DFT results

According to PET-OMat-S (machine-learned potential), HfN2Ti (space group Pmmn, no. 59) (-1.5% biaxial strain in the (001) plane) has a mean atomic volume of 10.6 Å³/atom.